First-principles data

With PBE, we obtain for the (110) surface of CsI in Fm-3m (16.7 Å film) an E_vac − E_VBM of 5.12 eV. As measured, CsI (Pm-3m) has an ionisation energy of 6.4 eV (photoemission threshold).